Simulation summary

Q: What does r2SCAN+rVV10 give for the point defect Re_Ge in MgLa2GeO6 (R-3) (1 in 4)?
A: The substitution energy E_sub is 1.69 eV.

Q: What does DFT (PBEsol) give for the point defect Cu_Si in β-distrontium silicate (P21/c) (1 in 4)?
A: The substitution energy E_sub is 9.83 eV.